Calculated properties

| compound | case | functional | remark | result |
|---|---|---|---|---|
| CNH on Ru(10-15) | - | optB88-vdW//rev-vdW-DF2 | the same calculation in rev-vdW-DF2 missed its lab check | formation energy (against CH4(g), NH3(g) and H2(g)) 0.39 eV |
| clean NiAl(110) surface | C atom (bonded to H, O and 2 C) of intact adsorbed AlMe2(OiPr), adsorption density 1.08 nm⁻² | RPBE ΔSCF on r2SCAN+rVV10 geometries | not checked against measurements | core-level C 1s binding-energy shift (relative to C bonded to H, O and 2 C in gaseous AlMe2(OiPr), after adding the adsorbate-free surface's work function) -1.09 eV |